First-principles data

A neutral vacant oxygen site (next to 2 Sb and 1 Sc) in ScSbO₄ (P2₁/c) (24-atom simulation cell) was studied in DFT-HSE06, where its mean outward shift of the defect site's first shell of neighbours equals -0.006 Å and its largest shift of a host atom equals 0.353 Å.

A neutral vacant tin site in SnMgC₂O₆ (R3̄) (40-atom simulation cell) was studied in DFT-HSE06, where its mean outward shift of the defect site's first shell of neighbours equals 0.102 Å and its largest shift of a host atom equals 0.481 Å.

Within DFT-HSE06, a neutral vacant selenium site (site 3 of 3) in ordered PbSe₀.₆₂₅Te₀.₃₇₅ (R3̄m) (48-atom simulation cell) is found to have a mean outward shift of the defect site's first shell of neighbours of -0.091 Å and a largest shift of a host atom of 0.121 Å.

Within DFT-r2SCAN, a neutral Hg-on-Pd antisite (next to 6 Hg and 3 La) in LaPdHg (P31m) (27-atom cell) is found to have a mean outward shift of the defect site's first shell of neighbours of 0.084 Å and a largest shift of a host atom of 0.116 Å.

A neutral vacant silver site in MnAgBr₃ (C2/m) (30-atom simulation cell) was studied in DFT-PBEsol, where its mean outward shift of the defect site's first shell of neighbours equals -0.131 Å and its largest shift of a host atom equals 1.430 Å.

Within DFT-r2SCAN, a neutral rhodium antisite on the sulfur site (next to 1 Ir and 3 Rh) in Rh₅IrS₈ (I4̄m2) (28-atom simulation cell) is found to have a mean outward shift of the defect site's first shell of neighbours of 0.107 Å and a largest shift of a host atom of 0.189 Å.

Within DFT-r2SCAN, a neutral vacant titanium site (site 1 of 2) in BiZnTi₆ (P6̄m2) (24-atom simulation cell) is found to have a mean outward shift of the defect site's first shell of neighbours of -0.005 Å and a largest shift of a host atom of 0.147 Å.

A neutral Sn-on-Ti antisite (next to 2 Sn and 10 Ti) in Ti8Sn (I4/mmm) (27-atom cell) was studied in DFT-r2SCAN, where its mean outward shift of the defect site's first shell of neighbours equals 0.049 Å and its largest shift of a host atom equals 0.140 Å.

Within DFT-r2SCAN, a neutral vacant palladium site in AgAuPdSc (I4̄m2) (32-atom simulation cell) is found to have a mean outward shift of the defect site's first shell of neighbours of -0.022 Å and a largest shift of a host atom of 0.044 Å.

A neutral As-on-Sb antisite (site 2 of 2) in B4PAsSb2 (R3m) (32-atom cell) was studied in DFT-r2SCAN, where its mean outward shift of the defect site's first shell of neighbours equals -0.111 Å and its largest shift of a host atom equals 0.116 Å.

A neutral vacant carbon site (site 1 of 2) in Ti₈C₃N₂ (C2/m) (26-atom simulation cell) was studied in DFT-r2SCAN, where its mean outward shift of the defect site's first shell of neighbours equals 0.052 Å and its largest shift of a host atom equals 0.078 Å.

A neutral vacant gallium site in GaIr₃Y₂ (R3̄m) (24-atom simulation cell) was studied in DFT-r2SCAN, where its mean outward shift of the defect site's first shell of neighbours equals -0.012 Å and its largest shift of a host atom equals 0.081 Å.